DFT results

Crystal; Space group; Case; Method; Remark; Result
rhodium germanide; -; slab cut parallel to the (100) plane, ~9 Å thick, outermost Ge replaced by Si; DFT-PBE; -; "mean nearest-neighbour distance 2.415 Å; thickness between the outermost atoms 7.227 Å; minimum distance d_min from a substitution site to any atom in the rest of the slab 2.349 Å"
niobium phosphide; I41md; (110) face, 3.5 Å thick; HSEsol; doubtful; vacuum work function 4.3 eV